When CH2CH(CH)O(ads) on Ir(111) is calculated with r²SCAN+rVV10//rev-vdW-DF2 (remark: the same calculation in rev-vdW-DF2 missed its lab check), the formation energy (against CH4(g), H2O(g) and H2(g)) is 3.62 eV.

When the reaction HfCp(NMe2)3 → C11H22HfN3* + H* (by C-H scission; HfCp(NMe2)3 = (cyclopentadienyl)tris(dimethylamido)hafnium) at a full inhibitor layer of butanal (bound by butanal → C4H7O* + ½ H2; 3.8 per nm²), less one molecule per cell, on Ru(0001) (clean surface) (1.57 nm² supercell) is calculated with r²SCAN+rVV10, the reacting C-H distance at the transition state is 1.60 Å, the reacting H-Ru distance at the transition state is 1.70 Å and the reacting C-Ru distance at the transition state is 2.35 Å.